Task: estimate the r²SCAN result for PScZr [Pnma].
Answer: width of the hyperbolic range of photon energy 0.00 eV, chroma C* 5, lightness L* 73, redness a* 1, yellowness b* 5 and least plasma energy over polarisations 2.02 eV